{"formula": "Cd2AsI", "sg": "P3m1, #156", "xc": "HSE06 hybrid DFT", "theoretical E_gap [eV]": 0.53}
{"formula": "PtMoTe4", "sg": "P-6m2", "case": "-1% biaxial strain in the (0001) plane", "xc": "rev-vdW-DF2", "relative change in the (0001) interplanar spacing [%]": 1.222}